Computed values

O vacancy near the amorphous Y2O3/amorphous SiO2 interface, d = 3.7 Å from interface 1 into a-Y2O3, local coordination 3 × Y | HISS (remark: one site in one model; a lower structure may be missing; the same calculation in HSE06 missed its lab check) | effective correlation energy U_eff at charge state +1 0.33 eV